Calculated properties

formula	symmetry	system	functional	remark	result
CaY2S4	Pnma	electrons	r2SCAN with spin–orbit coupling	-	Seebeck coefficient at 600 K (doping 1e+18 per cm³) -518 μV/K; Seebeck coefficient at 600 K (doping 1e+19 per cm³) -322 μV/K; Seebeck coefficient at 600 K (doping 1e+20 per cm³) -142 μV/K
LaO7TaY2	Cmcm	electrons as charge carriers	HSE06 with spin–orbit coupling	-	Seebeck coefficient at 600 K (doping 1e+18 per cm³) -697 μV/K; Seebeck coefficient at 600 K (doping 1e+19 per cm³) -499 μV/K; Seebeck coefficient at 600 K (doping 1e+20 per cm³) -303 μV/K; Seebeck coefficient at 600 K (doping 1e+21 per cm³) -118 μV/K
La2N6SrTa2	I4/mmm	p-type carriers	r2SCAN with spin–orbit coupling	The undoped crystal's own electrons and holes change the coefficient by 10 μV/K or more up to 10¹⁹ per cm³ at 600 K and up to 10²⁰ at 900 K, and the second set's often at heavier doping and lower temperature too. Those values, of which some even have their sign reversed, hang on the gap, and on giving electrons and holes the same relaxation time. r2SCAN usually makes a gap too narrow. HSE06 gives these bands a gap of 0.85 eV	Seebeck coefficient at 600 K (doping 1e+18 per cm³) -110 μV/K; Seebeck coefficient at 600 K (doping 1e+19 per cm³) 247 μV/K; Seebeck coefficient at 600 K (doping 1e+20 per cm³) 220 μV/K; Seebeck coefficient at 600 K (doping 1e+21 per cm³) 73 μV/K
Ca2N2Sr	P-3m1	p-type carriers	r2SCAN with spin–orbit coupling	-	Seebeck coefficient at 600 K (doping 1e+18 per cm³) 764 μV/K; Seebeck coefficient at 600 K (doping 1e+19 per cm³) 566 μV/K; Seebeck coefficient at 600 K (doping 1e+20 per cm³) 369 μV/K; Seebeck coefficient at 600 K (doping 1e+21 per cm³) 183 μV/K
BaTiN2	P4/nmm	electrons	HSE06 with spin–orbit coupling	-	Seebeck coefficient at 600 K (doping 1e+18 per cm³) -523 μV/K; Seebeck coefficient at 600 K (doping 1e+19 per cm³) -325 μV/K; Seebeck coefficient at 600 K (doping 1e+20 per cm³) -131 μV/K
Ba2Cu2S5Th	C2/m	p-type carriers	r2SCAN with spin–orbit coupling	The undoped crystal's own electrons and holes change the coefficient by 10 μV/K or more up to 10¹⁸ per cm³ at 900 K, and the second set's often at heavier doping and lower temperature too. Those values hang on the gap, and on giving electrons and holes the same relaxation time. r2SCAN usually makes a gap too narrow. HSE06 gives these bands a gap of 1.72 eV	Seebeck coefficient at 600 K (doping 1e+18 per cm³) 692 μV/K; Seebeck coefficient at 600 K (doping 1e+19 per cm³) 494 μV/K; Seebeck coefficient at 600 K (doping 1e+20 per cm³) 302 μV/K; Seebeck coefficient at 600 K (doping 1e+21 per cm³) 133 μV/K
ordered Hf0.5Zr0.5S3	Pm	electrons as charge carriers	r2SCAN with spin–orbit coupling	-	Seebeck coefficient at 600 K (doping 1e+18 per cm³) -606 μV/K; Seebeck coefficient at 600 K (doping 1e+19 per cm³) -408 μV/K; Seebeck coefficient at 600 K (doping 1e+20 per cm³) -213 μV/K; Seebeck coefficient at 600 K (doping 1e+21 per cm³) -78 μV/K
zircon-type thorium germanate	-	electrons as charge carriers	r2SCAN with spin–orbit coupling	-	Seebeck coefficient at 600 K (doping 1e+18 per cm³) -508 μV/K; Seebeck coefficient at 600 K (doping 1e+19 per cm³) -312 μV/K; Seebeck coefficient at 600 K (doping 1e+20 per cm³) -136 μV/K
H6K2N3Na	P4_2/m	electrons as charge carriers	HSE06 with spin–orbit coupling	-	Seebeck coefficient at 600 K (doping 1e+18 per cm³) -491 μV/K; Seebeck coefficient at 600 K (doping 1e+19 per cm³) -296 μV/K; Seebeck coefficient at 600 K (doping 1e+20 per cm³) -124 μV/K
rhombohedral lithium niobate	R3c	electrons as charge carriers	HSE06 with spin–orbit coupling	-	Seebeck coefficient at 600 K (doping 1e+18 per cm³) -814 μV/K; Seebeck coefficient at 600 K (doping 1e+19 per cm³) -616 μV/K; Seebeck coefficient at 600 K (doping 1e+20 per cm³) -418 μV/K; Seebeck coefficient at 600 K (doping 1e+21 per cm³) -225 μV/K
Ag2CdO4	I4_1/amd	p-type carriers	r2SCAN with spin–orbit coupling	The undoped crystal's own electrons and holes change the coefficient by 10 μV/K or more up to 10¹⁸ per cm³ at 600 K and up to 10²⁰ at 900 K, and the second set's often at heavier doping and lower temperature too. Those values, of which some even have their sign reversed, hang on the gap, and on giving electrons and holes the same relaxation time. r2SCAN usually makes a gap too narrow. HSE06 gives these bands a gap of 1.99 eV	Seebeck coefficient at 600 K (doping 1e+18 per cm³) 591 μV/K; Seebeck coefficient at 600 K (doping 1e+19 per cm³) 629 μV/K; Seebeck coefficient at 600 K (doping 1e+20 per cm³) 434 μV/K; Seebeck coefficient at 600 K (doping 1e+21 per cm³) 238 μV/K
KMgP	P4/nmm	p-type carriers	r2SCAN with spin–orbit coupling	-	Seebeck coefficient at 600 K (doping 1e+18 per cm³) 737 μV/K; Seebeck coefficient at 600 K (doping 1e+19 per cm³) 539 μV/K; Seebeck coefficient at 600 K (doping 1e+20 per cm³) 342 μV/K; Seebeck coefficient at 600 K (doping 1e+21 per cm³) 158 μV/K